## CaMgCu₂Ga₂ [No. 164]
r²SCAN results
zz component of the Ga electric-field-gradient tensor in its principal axis system: 6.44 ×10²¹ V/m²
Ga quadrupolar asymmetry parameter η_Q: 0.00
absolute value of the nuclear quadrupole coupling constant of gallium: 26.6 MHz
highest NQR transition frequency for Ga: 13.3 MHz

## LaSc2MgPd4 [R-3m]
r²SCAN results
zz component of the La electric-field-gradient tensor in its principal axis system: -1.74 ×10²¹ V/m²
La quadrupolar asymmetry parameter η_Q: 0.00
absolute value of the nuclear quadrupole coupling constant of lanthanum: 8.66 MHz
highest NQR transition frequency for La: 1.86 MHz
zz component of the Sc electric-field-gradient tensor in its principal axis system: 3.41 ×10²¹ V/m²
Sc quadrupolar asymmetry parameter η_Q: 0.00

## AlB2-type ytterbium disilicide
r²SCAN results
zz component of the Si electric-field-gradient tensor in its principal axis system: -1.94 ×10²¹ V/m²
Si quadrupolar asymmetry parameter η_Q: 0.00

## LaYGa₂ [No. 38]
r²SCAN results
zz component of the La electric-field-gradient tensor in its principal axis system: -2.80 ×10²¹ V/m²
La quadrupolar asymmetry parameter η_Q: 0.76
absolute value of the nuclear quadrupole coupling constant of lanthanum: 13.9 MHz
highest NQR transition frequency for La: 2.80 MHz
zz component of the Y electric-field-gradient tensor in its principal axis system: -2.10 ×10²¹ V/m²
Y quadrupolar asymmetry parameter η_Q: 0.40